First-principles data

We ran r2SCAN on orthorhombic CeGeIr in Pnma, No. 62 and found that its size of the spin polarisation at Fermi level is 51 %.
We ran r2SCAN on ThCr2Si2-type Co2RbSe2 (remark: the magnetic order is undecided) and found that its size of the spin polarisation at Fermi level is 0.0 %.
We ran r2SCAN on orthorhombic C2CeNi in Amm2, No. 38 and found that its size of the spin polarisation at Fermi level is 0.0 %.
We ran r2SCAN on Na3FeO2 in C2/m and found that its size of the spin polarisation at Fermi level is 49 %.
When hexagonal AuBi2Lu3Tm3 in P-62m, No. 189 is calculated with r2SCAN (remark: 4f moments left out), the size of the spin polarisation at Fermi level is 20 % and the lead of parallel spins over the best other order is 12 meV per magnetic atom.
When hexagonal B2Ir3Th in P6/mmm, No. 191 is calculated with r2SCAN, the size of the spin polarisation at Fermi level is 11 %.
We ran r2SCAN on cubic CoGeLi2 in F-43m, No. 216 and found that its size of the spin polarisation at Fermi level is 0.0 %.
When CeAl in Pm-3m is calculated with r2SCAN, the size of the spin polarisation at Fermi level is 11 %.
We ran r2SCAN on V3O2 in P4/nmm and found that its size of the spin polarisation at Fermi level is 0.0 %.
When Ni2CoSe4 in C2/m is calculated with r2SCAN, the size of the spin polarisation at Fermi level is 44 %.
We ran r2SCAN on monoclinic CoFe2Se4 in C2/m, No. 12 and found that its size of the spin polarisation at Fermi level is 35 %.
We ran r2SCAN on trigonal Cu2P2U in P-3m1, No. 164 and found that its size of the spin polarisation at Fermi level is 93 %.
When GdPd3 in Pm-3m is calculated with r2SCAN, the size of the spin polarisation at Fermi level is 0.0 %.
We ran r2SCAN on tetragonal CaO4Pt2 in P4_2/mmc, No. 131 (remark: the magnetic order is undecided) and found that its size of the spin polarisation at Fermi level is 26 % and its lead of parallel spins over the best other order is 2 meV per magnetic atom.
When cubic BaO3Rh in Pm-3m, No. 221 is calculated with r2SCAN, the size of the spin polarisation at Fermi level is 75 % and the lead of parallel spins over the best other order is 11 meV per magnetic atom.
When CaFeO3 in Pnma is calculated with r2SCAN (remark: the magnetic order is undecided), the size of the spin polarisation at Fermi level is 3 %.